Relaxed structures from a DFT study of Cl on Te's site at the Zn core of the 30° Shockley partial in ZnTe (F-43m)

They can include metastable forms and reference structures, such as a clean host or a free molecule. Learned potentials proposed many of the starting structures, and made any amorphous part.

The defect in the dipole's cell (ClTe287Zn288, charge +1), relaxed in r2SCAN:
576
Lattice="23.1802 -21.2111 1.0321 21.8721 21.2111 -1.1864 0 0 17.2967" pbc="T T T"
Te 11.874 10.104 -0.566
Zn 14.379 10.974 -0.459
Zn 29.389 11.075 -0.529
Te 14.405 13.654 -0.457
Te 29.39 13.695 -0.493
Te 16.928 6.585 -0.391
Te 24.453 6.621 -0.352
Zn 19.42 7.473 -0.354
Zn 26.925 7.531 -0.413
Te 19.406 10.131 -0.387
Te 26.907 10.163 -0.434
Zn 21.905 11.014 -0.382
Te 21.918 13.665 -0.36
Zn 16.915 14.518 -0.381
Zn 24.421 14.564 -0.388
Zn 24.516 3.981 -0.266
Te 24.456 17.208 -0.314
Zn 19.518 18.07 -0.272
Te 27.241 -0.455 -0.053
Zn 22.234 0.44 -0.067
Zn 29.664 0.509 -0.075
Zn 14.735 0.34 0.003
Te 24.939 -3.978 0.124
Zn 19.899 -3.095 0.111
Te 17.428 -3.983 0.173
Zn 27.427 -3.108 0.152
Te 32.561 -3.926 0.268
Te 15.009 -7.517 0.357
Zn 32.554 -6.626 0.369
Zn 12.473 -3.078 0.355
Zn 10.016 -6.627 0.59
Te 10 -4.024 0.642
Zn 35.088 -3.162 0.61
Te 40.162 -4.008 0.698
Zn 5.093 -3.09 0.808
Zn 40.348 0.438 0.845
Te 35.354 -0.469 0.914
Te 42.779 -0.479 0.939
Te 5.172 -0.443 0.932
Zn 2.733 0.46 1.031
Te 40.531 3.045 1.202
Zn 5.525 3.971 1.283
Zn 35.701 4.077 1.338
Te 35.684 6.686 1.414
Zn 33.163 0.731 1.545
Zn 8.111 7.456 1.488
Te 10.69 2.969 1.571
Te 33.189 3.285 1.599
Zn 30.651 7.592 1.609
Te 30.65 10.206 1.618
Zn 13.173 3.892 1.724
Te 13.152 6.569 1.675
Te 28.193 6.652 1.744
Te 15.646 10.119 1.716
Zn 25.652 11.043 1.735
Zn 28.155 14.585 1.685
Zn 28.225 4.024 1.821
Te 20.698 6.61 1.818
Zn 15.65 7.449 1.757
Zn 23.183 7.499 1.807
Te 23.162 10.144 1.778
Zn 18.144 11.001 1.77
Te 18.166 13.67 1.784
Te 25.658 13.681 1.763
Zn 20.68 14.536 1.808
Te 18.286 3.071 1.881
Te 25.785 3.088 1.906
Zn 20.763 3.96 1.904
Te 20.729 17.194 1.884
Zn 23.244 18.105 1.861
Zn 11.172 0.297 1.985
Te 23.509 -0.451 2.111
Te 30.969 -0.444 2.115
Zn 18.5 0.429 2.101
Zn 25.968 0.451 2.09
Te 16.053 -0.472 2.171
Te 26.154 -18.104 2.289
Zn 21.184 -17.217 2.314
Te 21.175 -3.977 2.282
Te 28.73 -3.975 2.341
Zn 16.168 -3.106 2.34
Zn 23.655 -3.097 2.269
Te 21.243 -14.576 2.393
Te 28.755 -14.579 2.409
Zn 23.759 -13.684 2.378
Te 23.773 -11.034 2.401
Zn 26.281 -10.161 2.421
Zn 18.783 -10.136 2.435
Te 18.752 -7.502 2.414
Te 26.268 -7.503 2.385
Zn 21.239 -6.62 2.367
Zn 28.771 -6.646 2.436
Zn 31.231 -3.122 2.385
Zn 16.308 -13.647 2.483
Te 31.3 -11.075 2.509
Te 16.291 -11.026 2.517
Zn 13.756 -6.643 2.532
Te 13.716 -4.029 2.485
Zn 33.806 -10.208 2.611
Te 33.815 -7.516 2.556
Zn 11.279 -10.141 2.679
Te 11.267 -7.527 2.723
Zn 36.332 -6.697 2.731
Te 36.347 -3.998 2.794
Zn 38.864 -3.215 2.821
Zn 8.808 -3.1 2.847
Cl 38.872 -0.582 2.816
Te 6.303 -3.998 2.946
Te 8.858 -0.477 3.085
Zn 36.662 0.445 3.061
Zn 6.44 0.479 3.087
Zn 44.087 0.501 3.065
Te 1.466 -0.447 3.179
Zn 39.346 4.017 3.348
Te 6.778 3.106 3.449
Te 36.886 3.048 3.457
Zn 9.371 3.915 3.645
Zn 34.426 7.583 3.587
Te 9.354 6.586 3.675
Zn 31.884 4.135 3.776
Te 31.925 6.734 3.754
Zn 11.875 7.431 3.818
Te 11.881 10.12 3.762
Zn 29.389 11.076 3.794
Te 29.39 13.697 3.833
Te 14.509 3.047 3.941
Te 16.931 6.595 3.936
Zn 26.925 7.532 3.91
Te 19.407 10.137 3.935
Te 26.907 10.164 3.89
Zn 14.386 10.987 3.868
Zn 21.906 11.017 3.942
Te 14.409 13.669 3.871
Zn 16.908 14.571 3.926
Zn 24.421 14.566 3.935
Te 29.494 3.123 3.989
Zn 16.994 3.937 4.024
Te 24.452 6.622 3.971
Zn 19.423 7.48 3.972
Te 21.919 13.668 3.965
Te 24.457 17.21 4.006
Zn 19.498 18.069 4.049
Te 22.05 3.082 4.081
Zn 24.515 3.982 4.057
Te 12.355 -0.5 4.313
Te 19.78 -0.454 4.275
Te 27.248 -0.453 4.273
Zn 14.789 0.42 4.322
Zn 22.239 0.441 4.256
Zn 29.676 0.506 4.256
Te 24.939 -3.975 4.447
Zn 19.906 -3.096 4.436
Te 22.406 -18.083 4.475
Zn 24.944 -17.203 4.458
Te 25.002 -14.556 4.537
Te 22.502 -7.499 4.533
Zn 24.997 -6.627 4.536
Te 17.438 -3.99 4.501
Zn 27.428 -3.104 4.476
Te 17.526 -14.569 4.634
Zn 20.03 -13.666 4.564
Zn 27.527 -13.695 4.573
Te 20.026 -11.028 4.592
Te 27.54 -11.033 4.589
Zn 22.527 -10.145 4.562
Te 30.056 -7.507 4.614
Zn 17.493 -6.622 4.58
Te 32.574 -3.925 4.599
Zn 12.456 -3.108 4.637
Zn 30.058 -10.188 4.666
Zn 15.038 -10.143 4.69
Te 15.014 -7.523 4.683
Zn 32.559 -6.626 4.698
Te 12.54 -11.015 4.822
Zn 10.021 -6.643 4.908
Te 10.002 -4.033 4.98
Te 40.128 -3.937 5.008
Zn 35.1 -3.158 4.981
Zn 5.095 -3.091 5.127
Te 35.418 -0.47 5.243
Te 42.848 -0.468 5.216
Te 5.181 -0.443 5.238
Zn 2.742 0.466 5.348
Zn 10.044 0.298 5.409
Te 40.572 3.225 5.553
Zn 5.542 3.968 5.623
Zn 35.699 4.08 5.643
Te 35.685 6.689 5.716
Zn 33.201 0.724 5.821
Zn 40.638 0.671 5.783
Te 10.587 2.962 5.813
Zn 8.12 7.439 5.847
Te 33.194 3.279 5.91
Zn 30.651 7.594 5.931
Te 30.651 10.208 5.941
Te 13.127 6.517 6
Te 15.637 10.105 6.039
Zn 28.145 14.579 6.011
Zn 13.136 3.81 6.057
Zn 28.224 4.025 6.142
Te 20.7 6.611 6.141
Te 28.193 6.653 6.067
Zn 15.625 7.427 6.082
Zn 23.185 7.498 6.131
Te 23.161 10.142 6.102
Zn 18.133 11.007 6.084
Zn 25.65 11.04 6.059
Te 18.154 13.681 6.089
Te 25.651 13.676 6.087
Zn 20.671 14.543 6.129
Te 18.293 3.072 6.209
Te 25.784 3.089 6.229
Zn 20.769 3.962 6.229
Te 20.719 17.201 6.203
Zn 23.241 18.102 6.183
Te 23.51 -0.45 6.436
Te 31.003 -0.44 6.435
Zn 18.506 0.428 6.418
Zn 25.968 0.452 6.412
Te 16.058 -0.465 6.487
Te 26.165 -18.101 6.613
Te 21.177 -3.976 6.608
Zn 16.156 -3.104 6.65
Zn 23.657 -3.095 6.594
Zn 21.243 -17.151 6.661
Te 28.761 -14.582 6.741
Te 21.267 -14.526 6.725
Zn 23.783 -13.658 6.705
Te 23.783 -11.014 6.725
Zn 26.29 -10.149 6.744
Te 18.753 -7.5 6.741
Te 26.273 -7.493 6.708
Zn 21.241 -6.618 6.692
Te 28.735 -3.968 6.663
Zn 31.237 -3.12 6.711
Zn 16.306 -13.641 6.809
Te 31.303 -11.085 6.845
Te 16.292 -11.021 6.84
Zn 18.786 -10.133 6.762
Zn 13.753 -6.626 6.846
Zn 28.776 -6.637 6.757
Te 13.702 -4.013 6.801
Zn 33.804 -10.205 6.939
Te 33.817 -7.516 6.884
Zn 11.28 -10.135 7.002
Te 11.268 -7.521 7.051
Zn 36.332 -6.689 7.065
Te 36.383 -4.006 7.135
Zn 38.914 -3.155 7.22
Zn 8.768 -3.064 7.151
Te 6.284 -4.01 7.271
Zn 6.476 0.39 7.409
Zn 44.108 0.461 7.423
Te 1.496 -0.452 7.505
Te 8.868 -0.511 7.545
Te 39.058 -0.473 7.467
Zn 36.639 0.547 7.46
Zn 39.342 4.077 7.748
Te 6.762 3.053 7.787
Te 36.851 3.149 7.798
Zn 34.431 7.578 7.904
Zn 9.357 3.779 7.991
Te 9.362 6.503 8.017
Zn 31.887 4.131 8.096
Te 31.928 6.731 8.072
Zn 11.861 7.415 8.137
Te 11.874 10.103 8.083
Zn 29.389 11.076 8.118
Zn 26.925 7.531 8.234
Te 26.907 10.164 8.214
Zn 14.379 10.975 8.192
Te 14.407 13.652 8.197
Te 29.39 13.695 8.155
Te 14.493 3.008 8.268
Te 29.494 3.123 8.307
Zn 16.967 3.924 8.339
Te 16.927 6.586 8.256
Te 24.453 6.622 8.296
Zn 19.417 7.478 8.29
Te 19.401 10.137 8.25
Zn 21.901 11.018 8.264
Te 21.913 13.669 8.285
Zn 16.917 14.525 8.269
Zn 24.417 14.565 8.259
Te 24.452 17.208 8.333
Te 22.051 3.083 8.407
Zn 24.515 3.982 8.381
Zn 19.499 18.092 8.378
Te 12.337 -0.552 8.507
Te 19.773 -0.452 8.601
Te 27.253 -0.452 8.591
Zn 22.234 0.441 8.58
Zn 29.682 0.507 8.569
Zn 14.734 0.34 8.651
Te 22.417 -18.103 8.803
Zn 24.945 -17.208 8.783
Te 17.428 -3.981 8.821
Te 24.942 -3.973 8.772
Zn 19.9 -3.093 8.759
Zn 27.431 -3.104 8.8
Te 25.002 -14.558 8.862
Zn 27.523 -13.69 8.897
Zn 20.033 -13.649 8.902
Te 20.031 -11.014 8.921
Te 27.539 -11.029 8.912
Zn 22.532 -10.138 8.89
Te 22.506 -7.494 8.859
Te 30.054 -7.498 8.937
Zn 17.49 -6.614 8.904
Zn 25.002 -6.625 8.861
Te 32.576 -3.921 8.923
Te 17.521 -14.518 8.973
Zn 30.054 -10.174 8.986
Zn 15.037 -10.135 9.013
Te 15.009 -7.514 9.002
Zn 32.559 -6.621 9.023
Zn 12.474 -3.08 9.003
Te 12.542 -11.017 9.14
Zn 10.017 -6.627 9.237
Te 10 -4.024 9.29
Zn 35.105 -3.146 9.292
Te 40.157 -4.019 9.372
Zn 5.089 -3.091 9.457
Te 42.812 -0.457 9.553
Te 5.178 -0.444 9.583
Te 35.353 -0.449 9.577
Zn 2.74 0.461 9.691
Zn 40.361 0.465 9.653
Te 40.555 3.104 9.852
Zn 5.526 3.97 9.934
Zn 35.678 4.118 9.991
Te 35.675 6.721 10.056
Zn 8.111 7.456 10.137
Zn 33.161 0.74 10.183
Te 10.688 2.967 10.22
Te 33.178 3.295 10.244
Te 13.151 6.566 10.323
Zn 30.654 7.59 10.252
Te 30.652 10.205 10.264
Zn 28.153 14.584 10.333
Zn 13.171 3.89 10.372
Te 28.195 6.652 10.39
Zn 15.649 7.445 10.405
Te 15.645 10.113 10.364
Te 23.16 10.145 10.425
Zn 18.146 10.994 10.415
Zn 25.651 11.044 10.383
Te 18.168 13.655 10.429
Te 25.655 13.682 10.411
Te 18.286 3.072 10.528
Zn 28.226 4.024 10.464
Te 20.696 6.613 10.463
Zn 23.182 7.5 10.454
Zn 20.674 14.544 10.454
Te 20.722 17.198 10.528
Zn 23.235 18.104 10.51
Zn 11.17 0.295 10.634
Te 25.786 3.089 10.551
Zn 20.763 3.962 10.55
Zn 18.5 0.43 10.749
Zn 25.97 0.452 10.73
Te 16.053 -0.472 10.819
Te 23.511 -0.449 10.756
Te 30.971 -0.441 10.766
Te 26.158 -18.103 10.943
Te 21.176 -3.973 10.93
Zn 23.656 -3.094 10.916
Zn 21.196 -17.197 10.974
Te 21.256 -14.558 11.047
Zn 23.769 -13.674 11.029
Te 26.27 -7.499 11.034
Zn 21.241 -6.615 11.016
Te 28.731 -3.972 10.988
Zn 16.168 -3.106 10.988
Zn 31.233 -3.121 11.033
Te 28.756 -14.58 11.06
Te 23.778 -11.026 11.05
Zn 26.285 -10.156 11.07
Zn 18.786 -10.126 11.089
Te 18.753 -7.494 11.064
Zn 28.773 -6.642 11.085
Te 13.717 -4.03 11.133
Zn 16.301 -13.618 11.15
Te 31.3 -11.076 11.158
Te 16.289 -11.002 11.17
Te 33.817 -7.519 11.206
Zn 13.757 -6.644 11.181
Zn 33.806 -10.208 11.26
Zn 11.281 -10.142 11.323
Te 11.268 -7.528 11.369
Zn 36.332 -6.685 11.383
Te 36.383 -4.003 11.45
Zn 8.806 -3.102 11.496
Zn 38.915 -3.138 11.538
Te 6.3 -3.999 11.595
Te 8.857 -0.479 11.737
Zn 6.437 0.475 11.742
Zn 44.073 0.459 11.735
Te 1.469 -0.451 11.83
Te 39.074 -0.471 11.765
Zn 36.65 0.516 11.767
Zn 39.347 4.028 12.024
Te 6.776 3.103 12.101
Te 36.844 3.13 12.114
Zn 34.422 7.593 12.241
Zn 9.369 3.911 12.294
Te 9.352 6.582 12.324
Zn 31.876 4.141 12.425
Te 31.923 6.739 12.403
Te 11.877 10.112 12.411
Zn 29.391 11.074 12.442
Zn 11.872 7.425 12.467
Te 26.908 10.163 12.537
Zn 14.382 10.978 12.517
Te 14.408 13.652 12.518
Te 29.39 13.694 12.48
Te 14.508 3.046 12.589
Te 29.487 3.126 12.635
Te 16.931 6.593 12.585
Te 24.453 6.623 12.618
Zn 19.424 7.476 12.62
Zn 26.927 7.531 12.557
Te 19.406 10.132 12.584
Zn 21.904 11.017 12.59
Te 21.916 13.667 12.611
Zn 16.919 14.518 12.591
Zn 24.418 14.566 12.584
Te 22.05 3.084 12.728
Zn 16.994 3.935 12.672
Zn 24.516 3.982 12.704
Te 24.454 17.209 12.655
Zn 19.499 18.085 12.7
Te 19.781 -0.453 12.923
Te 27.239 -0.453 12.918
Zn 22.24 0.443 12.902
Zn 29.663 0.509 12.897
Te 12.354 -0.501 12.962
Zn 14.789 0.419 12.971
Te 22.404 -18.108 13.123
Zn 24.931 -17.212 13.111
Te 24.937 -3.975 13.095
Zn 19.907 -3.094 13.085
Zn 27.425 -3.105 13.122
Te 25 -14.563 13.187
Zn 20.025 -13.664 13.218
Zn 27.523 -13.699 13.223
Te 20.027 -11.026 13.243
Te 27.538 -11.037 13.238
Zn 22.527 -10.145 13.212
Te 22.502 -7.499 13.182
Zn 17.494 -6.619 13.231
Zn 24.997 -6.628 13.184
Te 17.438 -3.987 13.151
Te 32.57 -3.926 13.244
Te 17.522 -14.553 13.285
Zn 30.055 -10.191 13.314
Zn 15.037 -10.136 13.348
Te 15.014 -7.518 13.336
Te 30.053 -7.509 13.262
Zn 32.555 -6.626 13.343
Zn 12.456 -3.109 13.285
Te 12.538 -11.006 13.473
Zn 10.022 -6.647 13.556
Te 10.002 -4.036 13.628
Zn 35.1 -3.149 13.602
Te 40.159 -4.028 13.688
Zn 5.091 -3.092 13.776
Te 35.337 -0.454 13.893
Te 42.805 -0.467 13.882
Te 5.173 -0.445 13.893
Zn 40.358 0.459 13.929
Zn 2.728 0.458 14.005
Zn 10.045 0.295 14.059
Te 40.547 3.095 14.164
Zn 5.535 3.964 14.274
Zn 35.678 4.11 14.297
Te 35.676 6.713 14.379
Zn 33.148 0.739 14.496
Te 10.587 2.959 14.462
Zn 8.117 7.436 14.496
Te 33.176 3.293 14.566
Te 13.126 6.514 14.649
Zn 30.652 7.594 14.583
Te 30.651 10.208 14.592
Zn 13.136 3.808 14.706
Te 28.193 6.653 14.717
Zn 15.624 7.422 14.731
Te 15.637 10.098 14.688
Te 23.16 10.142 14.75
Zn 18.138 10.986 14.743
Zn 25.65 11.038 14.707
Te 25.651 13.675 14.735
Zn 28.145 14.578 14.659
Zn 28.224 4.025 14.793
Te 20.701 6.61 14.791
Zn 23.185 7.498 14.779
Te 18.165 13.653 14.757
Zn 20.674 14.536 14.78
Te 20.727 17.192 14.85
Zn 23.242 18.104 14.835
Te 18.294 3.071 14.858
Te 25.784 3.089 14.878
Zn 20.77 3.961 14.878
Te 16.059 -0.465 15.136
Te 23.506 -0.451 15.084
Te 30.962 -0.443 15.088
Zn 18.507 0.428 15.066
Zn 25.964 0.452 15.06
Zn 23.656 -3.096 15.242
Te 26.158 -18.107 15.265
Zn 21.185 -17.205 15.291
Zn 23.762 -13.678 15.35
Zn 21.24 -6.619 15.341
Te 21.176 -3.977 15.257
Te 28.726 -3.974 15.31
Zn 16.156 -3.103 15.299
Zn 31.226 -3.121 15.349
Te 21.251 -14.566 15.368
Te 28.757 -14.586 15.391
Te 23.775 -11.029 15.373
Zn 26.281 -10.158 15.392
Zn 18.785 -10.134 15.411
Te 18.753 -7.501 15.391
Te 26.267 -7.501 15.356
Zn 28.77 -6.643 15.404
Zn 16.309 -13.646 15.464
Te 31.299 -11.089 15.494
Te 16.292 -11.024 15.495
Te 33.812 -7.521 15.529
Zn 13.753 -6.625 15.498
Te 13.702 -4.012 15.451
Zn 33.801 -10.209 15.585
Zn 11.28 -10.136 15.657
Te 11.268 -7.522 15.702
Zn 36.328 -6.694 15.701
Te 36.375 -4.013 15.764
Zn 38.903 -3.159 15.836
Zn 8.768 -3.066 15.799
Te 6.284 -4.011 15.918
Te 39.043 -0.488 16.051
Zn 6.475 0.388 16.057
Zn 44.053 0.448 16.061
Zn 36.625 0.518 16.066
Te 1.461 -0.451 16.16
Te 8.867 -0.514 16.195
Zn 39.345 4.005 16.34
Te 6.762 3.051 16.435
Te 36.839 3.123 16.429
Zn 9.356 3.779 16.639
Zn 34.43 7.576 16.57
Te 9.362 6.502 16.665
Te 31.926 6.734 16.73
Zn 31.885 4.135 16.751
Zn 11.861 7.414 16.784
Te 14.493 3.008 16.917
Te 29.492 3.125 16.962
Zn 16.968 3.923 16.988
Te 22.051 3.081 17.056
Te 12.337 -0.551 17.155
Te 19.773 -0.453 17.25
Te 22.395 -18.118 17.444
Zn 24.927 -17.216 17.429
Te 24.992 -14.566 17.508
Zn 20.024 -13.669 17.536
Zn 27.514 -13.696 17.544
Zn 22.526 -10.149 17.535
Te 22.503 -7.503 17.507
Zn 24.997 -6.63 17.509
Te 17.525 -14.575 17.611
Te 20.027 -11.032 17.567
Te 27.534 -11.034 17.56
Zn 30.049 -10.179 17.633
Te 30.049 -7.502 17.585
Zn 17.489 -6.616 17.553
Zn 15.037 -10.139 17.664
Te 12.541 -11.018 17.798
